Compound	Space group	Case	Theory	Remark	ΔE_f(q = 0) with the Fermi energy at the VBM [eV]
bismuth indium sulfide Bi4In2S9	P-3c1	Bi antisite on the In site (BiIn), growth conditions most conducive to defect formation	r2SCAN+rVV10 with HSE06 band edges	further charges may be stable	-0.05